Simulation summary

compound  symmetry  system  functional  result  measured
Mn11Pd21  P4/mmm  -  DFT-PBEsol  maximum magnetic moment on an individual atom 3.84 μB; μ0M 0.51 T; magnitude of the spin polarisation of the Fermi-level density of states 6 %; min(E_non-FM) − EFM -172 meV per magnetic atom  ordered moment = 4 μB (for Mn, neutron diffraction)
Hf3Mn2Ga6  Pmmn  (011) face  DFT-r2SCAN  non-dissociative NH3 adsorption energy with the r2SCAN functional -1.35 eV  -
Na2Sn2Se3  P21/c  (101) surface  r2SCAN+rVV10  surface formation energy 0.38 J/m²  -
LiNbO3-type ZnSnO3  -  (11-20) face  DFT-PBEsol  ionization energy 7.01 eV  -